Formula	Case	Method	Remark	C 1s core-level shift (CLS) referenced to C with 3 H and one Ga as bonded neighbors in the free TMGa molecule [eV]	Initial-state part of the C 1s shift (relative to C bonded to 3 H and Ga in gaseous GaMe3) [eV]	Final-state (screening) part of the C 1s shift (relative to C bonded to 3 H and Ga in gaseous GaMe3) [eV]
amorphous SiO2 with 4.1 OH per nm²	C atom (in a molecule with no bond to the surface; bonded to 3 H and Ga; C-Ga 1.98 Å; one of 2 alike) of intact adsorbed GaMe3, coverage 0.69 per nm²	r2SCAN ΔSCF on r2SCAN+rVV10 geometries	not checked against measurements; one small patch, and a learned potential made the glass; the surface is metastable, as it has a lower form	-0.46	0.28	-0.74